DFT results

Formula, System, Method, Result
gaseous LaCp3(AsH3), -, PBE0-D3(BJ), dipole moment 2.23 D; HOMO energy -5.81 eV; calculated HOMO-LUMO gap 4.99 eV; zero-point energy 720.2 kJ/mol; standard entropy at 298 K 584 J/(mol K); harmonic wavenumber of the strongest infrared band 780 cm-1
"gaseous CuC5F3H4N2, the monomer of Cu3(C5H4F3N2)3 (C5H4F3N2 has SMILES Cc1cc(C(F)(F)F)n[n-]1)", "from the crystal with space group Cc, 2 formula units per primitive cell", rev-vdW-DF2, dipole moment 7.84 D
gaseous SrEt2, -, PBE0-D3(BJ), dipole moment 5.52 D; HOMO energy -4.60 eV; calculated HOMO-LUMO gap 3.18 eV; zero-point energy 321.5 kJ/mol; standard entropy at 298 K 407 J/(mol K); harmonic wavenumber of the strongest infrared band 2904 cm-1
gaseous GeMe3(NHiPr), -, PBE0-D3(BJ), dipole moment 0.67 D; HOMO energy -6.19 eV; calculated HOMO-LUMO gap 5.90 eV; zero-point energy 578.2 kJ/mol; standard entropy at 298 K 478 J/(mol K); harmonic wavenumber of the strongest infrared band 835 cm-1
gaseous Hf(SMe)4, name: tetrakis(methanethiolato)hafnium, ωB97M-V without VV10//ωB97X-D3(BJ), dipole moment 0.02 D
gaseous CrO2Cl, name: chlorodioxochromium, ωB97M-V without VV10//ωB97X-D3(BJ), dipole moment 0.97 D
two-atom system of uncharged Co and Nb in free space, "lowest state found, a positive value means Nb is the positive end of the dipole", scalar-relativistic r2SCAN, dipole moment (1.2 Å apart) 2.18 D; dipole moment (1.3 Å apart) 1.74 D; dipole moment (1.4 Å apart) 1.79 D; dipole moment (1.5 Å apart) 1.79 D; dipole moment (1.6 Å apart) 1.77 D; dipole moment (1.8 Å apart) 1.72 D
an isolated pair of neutral Li and Ta atoms, "lowest electronic state found, positive if the Ta end is positive", scalar-relativistic r2SCAN, dipole moment (0.125 Å apart) 0.03 D; dipole moment (0.15 Å apart) 0.44 D; dipole moment (0.2 Å apart) 0.54 D; dipole moment (0.25 Å apart) 0.70 D; dipole moment (0.3 Å apart) 0.90 D; dipole moment (0.35 Å apart) 1.11 D
gaseous [BH2Me]2, -, PBE0-D3(BJ), dipole moment 0.00 D; HOMO energy -8.84 eV; calculated HOMO-LUMO gap 8.55 eV; zero-point energy 317.0 kJ/mol; standard entropy at 298 K 309 J/(mol K); harmonic wavenumber of the strongest infrared band 1724 cm-1
two-atom system of uncharged Be and S in free space, "lowest state found, a positive value means S is the positive end of the dipole", scalar-relativistic r2SCAN, dipole moment (0.3 Å apart) -1.30 D; dipole moment (0.35 Å apart) -0.84 D; dipole moment (0.4 Å apart) -0.43 D; dipole moment (0.45 Å apart) -0.08 D; dipole moment (0.5 Å apart) 0.23 D; dipole moment (0.6 Å apart) 0.66 D
gaseous Fe(CO)4(NMe3), -, PBE0-D3(BJ), dipole moment 5.14 D; HOMO energy -6.29 eV; calculated HOMO-LUMO gap 5.00 eV; zero-point energy 417.6 kJ/mol; standard entropy at 298 K 491 J/(mol K); harmonic wavenumber of the strongest infrared band 2045 cm-1
gaseous Zr(OSiH2OSiH2N(CH3)2)(N(CH3)2)3, -, ωB97X-D3(BJ), dipole moment 3.29 D